Calculated properties

When GaYSe2 (R-3m) is calculated with PET-OMat-S (machine-learned potential), the bulk modulus is 38 GPa.